First-principles data

Compound	Space group	Method	Remark	E$_{f}$ [eV/atom]	experiment
LaScAl2O6	Imm2	revTPSS	-	-3.30	-
Ga$_{3}$AlN$_{3}$P	Cm, no. 8	PET-MAD-S 1.6 (machine-learned potential)	-	-0.60	-
Eu$_{2}$MgO$_{3}$	Immm, no. 71	MACE-MPA-0 (machine-learned potential)	-	-2.74	-
HfNbN$_{2}$	P-6m2, no. 187	DFT-PBE	-	-1.39	-
ordered Sn$_{0.125}$Si$_{0.875}$	P-43m, no. 215	DFT-r2SCAN	doubtful: it includes the strain energy of another functional's geometry	0.09	-
zinc-blende AlP	F-43m	DFT-PBE	-	-0.64	formation enthalpy -39.8 kcal/mol (298 K)
Hf$_{2}$SnO$_{6}$	P-3m1, no. 164	optB88-vdW	doubtful: it includes the strain energy of another functional's geometry	-3.11	-
alpha-quartz SiO$_{2}$	-	DFT-PBEsol	-	-2.86	formation enthalpy -910.94 kJ/mol (alpha quartz)
AgCuCl2	R3m	MS2	-	-0.30	-
MnVS2Se2	P-6m2	r²SCAN+rVV10	not the ground state; doubtful: it includes the strain energy of another functional's geometry	-0.70	-
HfGeO$_{4}$	P-4m2, no. 115	SevenNet-l3i5+D3(BJ) (machine-learned potential)	-	-2.42	-
Re$_{2}$MoO$_{9}$	P4/mmm, no. 123	DFT-PBEsol	doubtful: it includes the strain energy of another functional's geometry	-1.80	-
GeTiO4	P63mc	DFT-PBE	-	-2.33	-
CsAlSeTe	Fmmm, no. 69	RPBE	doubtful: it includes the strain energy of another functional's geometry	-0.91	-
ordered Ge$_{0.75}$Si$_{0.25}$	P2$_{1}$/m, no. 11	DFT-PBEsol	-	0.02	-
MnTe	P6$_{3}$/mmc, no. 194	PET-OMat-S (machine-learned potential)	not the ground state	-0.09	MnTe (NiAs type, P63/mmc): formation enthalpy -111.3 kJ/mol